DFT results

HSE06 run on ScAlN2 in P4/mmm, (110) surface, 10.7 Å film finished: electron affinity = 1.70 eV
PBE+D3(BJ) run on HfPtS4 in P2/m, sheet, 3 layers (remark: doubtful: the cells may differ in a second way, such as a distortion that only some of them made, so their differences needn't come from the stated change) finished: electron affinity = 5.18 eV
PBE run on rock salt niobium monocarbide(001) slab in Fm-3m, No. 225, 9.0 Å thick film finished: mean distance to the nearest neighbour = 2.140 Å, distance between the film's outermost nuclei = 6.780 Å, shortest distance between two atoms = 2.047 Å
rev-vdW-DF2 run on 3R graphite (carbon), neutral single vacancy (V_C), 32-atom supercell at -0.75% equibiaxial strain parallel to (0001), pure elements as reservoirs finished: formation energy = 7.84 eV [experimental value: C (graphite, P63/mmc): vacancy formation energy = 7 eV]
LDA run on ZrSnS2Se2 in P3m1, No. 156, arsenic atom occupying a sulfur lattice site (As_S) (next to 3 Sn), 1 of 8 replaced (remark: doubtful: the moment doesn't fit the electron count, so bands are partly filled on this k-mesh) finished: calculated widest gap near the Fermi level = 0.237 eV, calculated gap between filled and empty levels = 0.000 eV
HSE06@PBE run on c-boron arsenide(110) slab, 20.4 Å thick film finished: ionization potential = 5.42 eV
WC run on MgCd5S3Se3 in P3m1, No. 156, neutral cadmium vacancy (V_Cd) (site 5 of 5), 36 atoms/cell (remark: doubtful: the moment doesn't fit the electron count, so bands are partly filled on this k-mesh) finished: calculated widest gap near the Fermi level = 0.737 eV, calculated gap between filled and empty levels = 0.000 eV
PBE+U run on Ni3SO6 in R3, No. 146, neutral nickel vacancy (V_Ni) (site 2 of 3), 40 atoms/cell finished: net spin moment of the cell = 8 μB, largest spin moment on one atom = 1.797 μB
LDA run on Ga2AlPAs2 in I-4m2, No. 119, neutral aluminum vacancy (V_Al), 30 atoms per supercell, pure elements as reference (remark: doubtful: it includes the strain energy of another functional's geometry) finished: formation energy = 3.89 eV
PBE run on ordered RuGe0.25Si0.75 in R3, No. 146, manganese atom occupying a ruthenium lattice site (Mn_Ru) (next to 1 Ge, 6 Ru and 6 Si), 1 of 16 replaced finished: net spin moment of the cell = 1 μB, largest spin moment on one atom = 1.104 μB
LDA run on Cd2AsPSe6, neutral cadmium vacancy (V_Cd) (site 2 of 2) in a sheet, 30 atoms/cell finished: calculated widest gap near the Fermi level = 0.895 eV, calculated gap between filled and empty levels = 0.000 eV
r2SCAN+rVV10 run on Pb2Ti2O5S in Amm2, No. 38 finished: volume = 15.0 Å³/atom
HSE06@PBE run on ordered In0.5Ga0.25Al0.25P in P3m1, No. 156 finished: calculated band gap = 1.39 eV [experimental value: In0.5Ga0.25Al0.25P (alloy, F-43m): band gap = 2.25 eV (disordered alloy, at direct-indirect crossover composition)]
PBE run on wurtzite indium arsenide(10-10) slab, 14.9 Å thick film finished: electron affinity = 4.36 eV [experimental value: InAs (F-43m): electron affinity = 4.9 eV (300 K)]
SevenNet-l3i5 (machine-learned potential) run on ScGaGeSiO7 in P1 finished: elastic Debye temperature = 531.1 K
GFN1-xTB (tight binding) run on Nb2TiMoS8 in Pm finished: volume = 16.7 Å³/atom
WC run on Be-Zn compound BeZn in R-3m, No. 166 finished: calculated band gap = 0.00 eV
r2SCAN run on alpha-magnesium hydride finished: calculated widest gap near the Fermi level = 4.380 eV, calculated gap between filled and empty levels = 4.380 eV
PBE+D2 run on B2 cobalt aluminide finished: density of states within about 0.2 eV of the Fermi level = 0.443 states/eV per atom, mean Fermi velocity = 3.041 10⁵ m/s
PBE+D3(BJ) run on ordered W0.5Mo0.5SSe in Pm, No. 6 finished: formation energy = -0.81 eV/atom
PET-OMAD-S (machine-learned potential) run on ordered Ga0.5Al0.5Sb0.5As0.5 in Pm, No. 6 finished: longitudinal speed of sound in a polycrystal = 4.578 km/s, transverse speed of sound in a polycrystal = 2.623 km/s, elastic Debye temperature = 293.8 K
LAK run on thallium tantalum sulfide (TlTaS3) in Pnma, No. 62, (010) face, 3.5 Å thick film finished: electron affinity = 5.04 eV
PBE run on alpha-aluminium fluoride finished: calculated widest gap near the Fermi level = 7.552 eV, calculated gap between filled and empty levels = 7.552 eV [experimental value: band gap = 11.0 eV (approximate value)]
PBE run on Al2SbAs in P-4m2 (remark: doubtful: the k-mesh, or the interpolation on it, may be too coarse) finished: mean electronic relative permittivity = 11.47